Simulation summary

Task: estimate the HSE06 hybrid DFT result for polar orthorhombic (Pca21) HfO2 with Na on 6.25% of the cation sites and compensating vacancies on 4.69% of the O sites (zero stress, one Hf30Na2O61 special quasirandom structure (SQS)) (remark: not checked against measurements; the polar phase is strongly distorted).
Answer: a-axis lattice parameter 5.219 Å, lattice constant b 5.051 Å and unit-cell dimension along the c axis 5.099 Å

Task: estimate the rev-vdW-DF2//r2SCAN+rVV10 result for the removal of one surface atom as SiCl2(g) on Si(111), with one OH on each top Si atom, after replacing 2.6 OH per nm² by Cl (1.15 nm² cell) (remark: not checked against measurements; an upper bound).
Answer: removal energy at the easiest site found, with any ligands taken from the surface 4.93 eV

Task: estimate the r2SCAN meta-GGA result for an O atom (bonded to 1 In and 2 Ga; 2.54 Å from the defect) at an O vacancy holding one H (charge -1; as H on metal; the missing O was bonded to 1 In and 3 Ga; nearest metals Ga at 1.8 Å, Ga at 2.0 Å, In at 2.5 Å, Ga at 2.5 Å and Ga at 3.1 Å) in In-Ga-Zn oxide (amorphous, 1:4:1 metal atomic ratio) (remark: not checked against measurements; a learned potential made the glass; metals trap two of the electrons, and in HSE06 such forms are almost never as stable as charge +1; without the cell's charged background, about 0.2 eV higher per unit of positive charge; with the core hole its sign may differ).
Answer: O 1s binding energy shift in the initial-state approximation, relative to the O mean in the pristine film 0.16 eV and O 1s binding energy shift without final-state effects, relative to the same atom in the absence of the defect 0.10 eV

Q: What does binary-encounter-Bethe (BEB) theory on G0W0 levels//ωB97X-D3(BJ) give for gaseous P(OH) (name: hydroxophosphorus) (remark: this method missed its lab check)?
A: The maximum total electron ionization cross section σ_max is 5.64 Å².